TiGaSb in Fdd2, +2.4% biaxial strain in the (010) plane; DFT-LDA; volume 18.3 Å³ per atom